Calculated properties

W growth on W(110) by thermal ALD, half-cycle A: WCl₆, half-cycle B: (CH₃)₂NNH₂, doses: 10 Pa for 2 s then 100 Pa for 10 s, with 5 s purges by a mean-field microkinetic model on RPBE//rev-vdW-DF2 (worse than guessing on published processes) (remark: this model missed its lab check; saturation is unsure, as dense layers rebuild the surface; no growth of W, with solid WCl2 favoured; that may be false, as this functional puts deposition too far uphill) → net W atom uptake per ALD cycle at 100 °C 0.00 atoms/nm², net W atom uptake per ALD cycle at 200 °C 0.00 atoms/nm²